Within HSE06, a Mg_Ca center in CaNiCu₄ [#187] (doped with 25% magnesium) is found to have a density of states within about 0.4 eV of the Fermi level of 0.276 states/eV per atom.

Within SOGGA, a Ni_Co center in Ru₃CoRh₂Al₆ [#65] (1 out of 4) is found to have a density of states within about 0.4 eV of the Fermi level of 0.486 states/eV per atom.

An As_V center in D022 VAl₃ (1 out of 9) was studied in HSE06, where its density of states within about 0.4 eV of the Fermi level equals 0.206 states/eV per atom.

YRu₂Zn₂C [#123] was studied in vdW-DF3-opt1, where its density of states within about 0.4 eV of the Fermi level equals 0.476 states/eV per atom.

A P_Te center in Sc₄As₃Te [#65] (1 out of 4) was studied in OFR2, where its density of states within about 0.4 eV of the Fermi level equals 0.251 states/eV per atom.

A Zn_In center in RhPdCuIn [#216] (doped with 25% zinc) was studied in r2SCAN+SOC (remark: doubtful), where its density of states within about 0.4 eV of the Fermi level equals 0.488 states/eV per atom.

A Bi_Ge center in Cu₂ZnGeS₂Te₂ [#42] (1 out of 4) was studied in BEEF-vdW, where its density of states within about 0.4 eV of the Fermi level equals 0.262 states/eV per atom.

A neutral V_Fe center (site 2 of 3) in Fe₁₄CoPt [#221] (calculated in a cell of 32 atoms) was studied in PBEsol, where its density of states within about 0.4 eV of the Fermi level equals 0.935 states/eV per atom, its spin polarisation near the Fermi level equals 4.30 %, its net spin moment of the cell equals 69.87 μB and its largest spin moment on one atom equals 2.588 μB.

A Ta_V center in VRu₂Si [#123] (1 out of 8) was studied in HISS, where its density of states within about 0.4 eV of the Fermi level equals 0.048 states/eV per atom, its spin polarisation near the Fermi level equals 73.60 % and its largest spin moment on one atom equals 1.627 μB.

Sc₆HfZr [#25] was studied in PBEsol, where its density of states within about 0.4 eV of the Fermi level equals 1.494 states/eV per atom, its shear modulus (Hill average) equals 38.90 GPa, its Young's modulus (Hill average) equals 98.09 GPa, its highest zone-centre vibration of the computed cell equals 216.4 cm⁻¹, its energy of mixing from Sc3Zr and Sc3Hf in the Pmmn structure equals 0.411 meV/atom and its Poisson's ratio (Hill average) equals 0.261.

Within HSE06, MoPtNi₄ [#216] is found to have a density of states within about 0.4 eV of the Fermi level of 0.640 states/eV per atom.

Within HSE06, a neutral Pt_Rh center in V₂RhPt [#65] (calculated in a cell of 32 atoms) is found to have a density of states within about 0.4 eV of the Fermi level of 0.626 states/eV per atom.

Within optB88-vdW, La₆NbO₁₂ [#148] is found to have a density of states within about 0.4 eV of the Fermi level of 0.807 states/eV per atom.

Within HSE06, an Au_Cu center (7-fold site) in SrHfCu₄Al₂ [#187] (1 out of 16) is found to have a density of states within about 0.4 eV of the Fermi level of 0.353 states/eV per atom.

Zr5IrGa2 [I4/mmm] was studied in PBEsol, where its density of states within about 0.4 eV of the Fermi level equals 0.848 states/eV per atom.

A neutral Ni_Ge center (next to 3 Co and 7 Ni) in CoNiGe [#26] (calculated in a cell of 24 atoms) was studied in HSE06, where its density of states within about 0.4 eV of the Fermi level equals 0.242 states/eV per atom, its spin polarisation near the Fermi level equals 1.53 %, its net spin moment of the cell equals 14.56 μB and its largest spin moment on one atom equals 1.646 μB.

Within PBEsol, a neutral Al_Ga center in Fe₅GaAl₂ [#139] (calculated in a cell of 32 atoms) is found to have a density of states within about 0.4 eV of the Fermi level of 1.017 states/eV per atom, a spin polarisation near the Fermi level of -28.26 %, a net spin moment of the cell of 18.3 μB and a largest spin moment on one atom of 2.202 μB.

A neutral V_Ga center (site 1 of 3) in Mg₆Ga₅Al [#71] (calculated in a cell of 36 atoms) was studied in HSE06, where its density of states within about 0.4 eV of the Fermi level equals 0.313 states/eV per atom.

A Si_Al center (site 2 of 5) in MgLa₂Al₇ [#115] (1 out of 28) was studied in HSE06, where its density of states within about 0.4 eV of the Fermi level equals 0.398 states/eV per atom.

Within optPBE-vdW, V2PdAg [C2/m] is found to have a density of states within about 0.4 eV of the Fermi level of 1.198 states/eV per atom.

ScAl₂Si [#123] was studied in optPBE-vdW, where its density of states within about 0.4 eV of the Fermi level equals 0.405 states/eV per atom.

Within HSEsol, a neutral V_Mg center in SrMg₂Pd [#63] (calculated in a cell of 32 atoms) is found to have a density of states within about 0.4 eV of the Fermi level of 0.463 states/eV per atom.

A neutral V_Fe center in Ba₃Fe₂BiO₉ [#164] (calculated in a cell of 30 atoms) was studied in HSE06, where its density of states within about 0.4 eV of the Fermi level equals 0.095 states/eV per atom, its spin polarisation near the Fermi level equals 75.86 %, its net spin moment of the cell equals 10 μB and its largest spin moment on one atom equals 3.730 μB.

An In_Cu center in Ca₂CuO₃ [#71] (1 out of 5) was studied in PBEsol, where its density of states within about 0.4 eV of the Fermi level equals 0.167 states/eV per atom.

Within r2SCAN+rVV10, a neutral V_In center in CoPdAu₂In [#156] (calculated in a cell of 30 atoms) is found to have a density of states within about 0.4 eV of the Fermi level of 0.456 states/eV per atom, a net spin moment of the cell of 0.089 μB and a largest spin moment on one atom of 2.154 μB.

A S_Se center (site 1 of 2) in MgScSe₂ [#160] (1 out of 14) was studied in PBEsol, where its density of states within about 0.4 eV of the Fermi level equals 0.503 states/eV per atom.

A Pd_Ir center in L12 TiIr₃ [#221] (1 out of 24) was studied in AM05, where its density of states within about 0.4 eV of the Fermi level equals 0.726 states/eV per atom.

Within MS-PBEl, a neutral V_Al center (next to 9 Al and 3 Ga) in Ag₃Ga₂Al₆ [#166] (calculated in a cell of 44 atoms) is found to have a density of states within about 0.4 eV of the Fermi level of 0.337 states/eV per atom.

NbCr2Se2S4 [Cm] was studied in r2SCAN+rVV10, where its density of states within about 0.4 eV of the Fermi level equals 0.375 states/eV per atom, its spin polarisation near the Fermi level equals 55.21 %, its largest spin moment on one atom equals 2.886 μB and its energy of mixing from NbCr2Se6 and NbCr2S6 in the C2/m structure equals -5.670 meV/atom.

Within r2SCAN-L, Mn2B [I4/mcm] is found to have a density of states within about 0.4 eV of the Fermi level of 0.996 states/eV per atom.

Al₁₂Si [#204] was studied in HISS (remark: doubtful), where its density of states within about 0.4 eV of the Fermi level equals 0.368 states/eV per atom.

A Mg_In center (next to 4 Ga and 8 In) in In₆GaBi [#123] (1 out of 24) was studied in PBEsol, where its density of states within about 0.4 eV of the Fermi level equals 0.435 states/eV per atom.